At the r2SCAN+rVV10 with HSE06 band edges level, F at the O position (F$_{O}$) in antiperovskite Sr$_{3}$SnO (in the growth that favours it most) (remark: further charges may be stable) shows a ΔE$_{f}$(q = +1) with the Fermi energy at the VBM of 0.20 eV and a ΔE$_{f}$(q = 0) with the Fermi energy at the VBM of 0.36 eV.
According to r2SCAN with HSE06 band edges, K at the Ba position (K$_{Ba}$) in BaSm$_{2}$PtO$_{5}$ (#127) (in the growth that favours it most) (remark: further charges may be stable) has a ΔE$_{f}$(q = 0) with the Fermi energy at the VBM of 0.59 eV.